Formula, Symmetry, Case, Theory, "Phonon ⟨Γ/ω⟩ at 300 K (MLIP, BTE) [%]", "Coherence fraction κ_C/κ_L at 300 K (MLIP, BTE) [%]", "Γ_4ph/Γ_total of heat-carrying modes (300 K, BTE, ML potential) [%]", "Phonon mean-free-path at a normalised accumulated thermal conductivity of 0.5 at 300 K (Peierls–Boltzmann equation, ML interatomic potential) [nm]"
fluorite-type LaH2, Fm-3m, temperature: 300, "Boltzmann equation in PET-MAD, on a structure that the potential relaxed and DFT didn't", 3.60, 1.00, 9.0, 75.1